ordered InTe0.25Se0.5S0.25 [Cm, #8], -4.5% (100) biaxial strain / HSE06+D3(BJ) / atomic volume: 27.2 Å³/atom
MgPd5Al4 [P4/mmm, #123] / DFT-LDA / atomic volume: 14.1 Å³/atom